Simulation summary

PBE gives Sr3Ru2O7 (I4/mmm) (-0.75% biaxial strain in the (100) plane) a c-axis length of 20.32 angstrom, a volumetric mass density of 6.001 g/cc, a ⟨d_NN⟩ of 2.125 angstrom, a minimum distance from O to its nearest neighbors of 1.971 angstrom, a maximum distance from O to its first-shell neighbors of 2.000 angstrom and an ε_⊥ (normal to the (100) plane) of 0.380 %. In the lab, unstrained Sr3Ru2O7 (I4/mmm) shows a = 3.88, c = 20.68 Å.
PET-MAD-S 1.6 (machine-learned potential) predicts that lithium palladium antimonide (Li2PdSb) (F-43m, no. 216) (remark: without LO-TO splitting) has a highest Γ-point phonon frequency of 361 cm⁻¹.
r²SCAN+rVV10 gives KBiSn2O6 (Pmm2) (remark: doubtful) a hole conductivity effective mass (directional harmonic mean) of 1.408 m_0.
PET-OMat-S+D3(BJ) (machine-learned potential) predicts that indium gallium aluminum arsenide (In2GaAlAs4) (P-4m2, no. 115) has a cell volume per atom of 25.6 Å³ per atom.
r²SCAN+D3(BJ) gives ordered In0.125Ga0.875Se (P3m1, no. 156) an average electron effective mass of 0.13 m_0.
PBE predicts that the Ir-Pt-Al compound IrPtAl2 (P4/mmm, no. 123) ((001) in-plane biaxial strain of +3%) (remark: doubtful) has a mean magnitude of the group velocity on the Fermi surface of 6.992 10⁵ m/s.
PET-MAD-S 1.6 (machine-learned potential) predicts that hcp Zr ((0001) in-plane biaxial strain of -2.4%) (remark: without LO-TO splitting) has a highest Γ-point phonon frequency of 152 cm⁻¹.
LAK gives the Mg-Al compound Mg5Al (P2/m, no. 10) a DOS near E_F (about ±0.4 eV) of 0.347 states/eV per atom.
PBEsol predicts that ordered Ta0.5Nb0.5P (Pc, no. 7) ((001) in-plane biaxial strain of +0.75%) has an a-axis lattice constant of 4.725 angstrom, a unit cell dimension b of 4.726 angstrom, a c-axis length of 6.087 angstrom, a volumetric mass density of 8.902 g/cc, a ⟨d_NN⟩ of 2.518 angstrom and a minimum distance from Nb to its nearest neighbors of 2.517 angstrom.
PBE predicts that MgTl2As2 (R-3m) (remark: without LO-TO splitting) has a highest Γ-point phonon frequency of 179 cm⁻¹.
r²SCAN predicts that the Nb-Sn compound NbSn2 (Fddd, no. 70) (uniaxial ε_[010] = +1%, ε_⊥ = 0) has a calculated E_gap of 0.00 eV. In the lab, unstrained NbSn2 (Fddd) shows a band gap of 0 eV (a metal, no gap).
PBE gives PbGeSi2O8 (P3) a cell volume per atom of 18.8 Å³ per atom.